At the mBJ level, Sr3WO6 (space group Fm-3m) (at p = 3 GPa) (remark: doubtful) shows a harmonic mean of the directional hole effective masses of 2.117 m0.
At the r2SCAN level, double perovskite Ba2YSbO6 (remark: doubtful) shows a harmonic mean of the directional hole effective masses of 1.372 m0.
According to rVV10, C7H7NO2S4 (space group P21/c) (at p = 1 GPa) (remark: doubtful) has a harmonic mean of the directional hole effective masses of 4.519 m0.
According to r2SCAN, K2CdSiTe4 (space group Fmm2) has a harmonic mean of the directional hole effective masses of 0.647 m0 and a total energy minus that of the I-42m configuration in which 100% of pairs are unlike of 32.46 meV/atom.
According to LDA, Cs2GeCl5Br (space group I4mm) (remark: doubtful) has a harmonic mean of the directional hole effective masses of 1.440 m0.
At the PBEsol level, Mg5TeSe4 (space group Immm) (+2% (100) biaxial strain, out-of-plane dimension fixed) shows a harmonic mean of the directional hole effective masses of 0.413 m0, an elastic strain energy of 7.427 meV/atom and an average of the two in-plane principal stresses (tension taken as positive) of 2.726 GPa.
According to PBEsol, K2PdS2 (space group Cmc21) (remark: doubtful) has a harmonic mean of the directional hole effective masses of 1.453 m0.
According to rev-vdW-DF2, CI4 (space group Cmc21) has a harmonic mean of the directional hole effective masses of 0.992 m0.
According to HSE06+D3, C7H6Cl4N2O2 (space group Cc) (at p = 4 GPa) (remark: doubtful: two programs disagree under rVV10) has a harmonic mean of the directional hole effective masses of 4.453 m0.
At the optB88-vdW level, C2HCl5 (space group Pnma) (at p = 1.5 GPa) shows a harmonic mean of the directional hole effective masses of 2.622 m0.
According to r2SCAN, LaY2In3Se6 (space group C2/c) has a harmonic mean of the directional hole effective masses of 0.258 m0 and a total energy minus that of the C2/m configuration in which 67% of pairs are unlike of -0.427 meV/atom.
According to rev-vdW-DF2, LiYI4 (space group C2/m) has a harmonic mean of the directional hole effective masses of 1.537 m0 and an energy relative to the ordered P2/m structure of 37.34 meV/atom.
At the r2SCAN+D3(BJ)-ATM level, C14H4Se12 (space group P-1) (in the unit cell of C14H4S12) shows a harmonic mean of the directional hole effective masses of 1.114 m0.
According to AM05, Li2BaSnSTeSe2 (space group Cm) has a harmonic mean of the directional hole effective masses of 0.736 m0.
At the TASK level, CsNaMnH6 (space group F-43m) (remark: doubtful) shows a harmonic mean of the directional hole effective masses of 2.438 m0.
According to rev-vdW-DF2, PSF3 (space group Pmn21) (at p = 2 GPa) has a harmonic mean of the directional hole effective masses of 1.722 m0.
According to AM05, GeTiO3 (space group P4mm) (at p = 12 GPa) has a harmonic mean of the directional hole effective masses of 0.520 m0.
At the PBEsol+D3(BJ) level, InS (space group Pnnm) (+1% uniaxial strain along [001]) shows a harmonic mean of the directional hole effective masses of 0.662 m0.
At the GLLB-SC level, MgGeAs2 (space group I-42d) ((100) plane strained biaxially by +2.4%) shows a harmonic mean of the directional hole effective masses of 0.208 m0.
At the PBEsol+D3 level, C22H12S2 (space group P21) (+4.5% [010]/[100] shear strain) (remark: doubtful: the cells may differ in a second way, such as a distortion that only some of them made, so their differences needn't come from the stated change) shows a harmonic mean of the directional hole effective masses of 1.640 m0.
At the PBEsol+D3(BJ) level, NaAg2AlF6 (space group Fm-3m) (at p = 4.5 GPa) shows a harmonic mean of the directional hole effective masses of 3.237 m0.
At the PBEsol level, K2ScTlBr6 (space group R3) (remark: doubtful) shows a harmonic mean of the directional hole effective masses of 1.564 m0.
At the r2SCAN level, Cu3NbSe4 (space group I-42m) shows a harmonic mean of the directional hole effective masses of 0.593 m0.
At the r2SCAN+D3(BJ) level, Ba2SrCl6 (space group P-62m) shows a harmonic mean of the directional hole effective masses of 1.265 m0.
According to PBEsol+U, MnH12TeO9 (space group R3) (at p = 3 GPa) (remark: doubtful) has a harmonic mean of the directional hole effective masses of 6.217 m0.
According to PBEsol, HfTi2Pt4Sb4 (space group Ama2) (remark: doubtful) has a harmonic mean of the directional hole effective masses of 0.488 m0.
According to rev-vdW-DF2, SbNSe (space group P21/c) (+2% (001) biaxial strain, out-of-plane dimension fixed) has a harmonic mean of the directional hole effective masses of 0.311 m0, an elastic strain energy of 0.610 meV/atom and an average of the two in-plane principal stresses (tension taken as positive) of 0.224 GPa.
At the HSE06 level, Li2HgGeS3Se (space group Cm) (remark: doubtful) shows a harmonic mean of the directional hole effective masses of 0.639 m0.
At the r2SCAN+rVV10 level, C6H2F2N2O (space group P212121) (remark: doubtful) shows a harmonic mean of the directional hole effective masses of 7.528 m0.
At the PBEsol level, NaBaAgHfS4 (space group I-4) shows a harmonic mean of the directional hole effective masses of 0.825 m0, an elastic constant C11 of 70.64 GPa, an elastic constant C12 of 44.03 GPa, an elastic constant C13 of 26.42 GPa and an elastic constant C33 of 52.19 GPa.
At the r2SCAN-L level, BaBi2Al2O7 (space group R32) (remark: doubtful) shows a harmonic mean of the directional hole effective masses of 5.823 m0.
According to r2SCAN-L, PbS (space group P63mc) ((0001) plane strained biaxially by +2%) has a harmonic mean of the directional hole effective masses of 0.529 m0. Experiment gives unstrained PbS (Fm-3m) a hole mass of 0.1 m_e (approximate).